Calculated properties

SrPbHf2O6 (#38) by DFT (PBEsol) → first-shell O bond distance (max.) 2.131 Å
BiSbTe3, nanosheet by HSE06@PBE (remark: doubtful) → calculated smallest direct gap 1.566 eV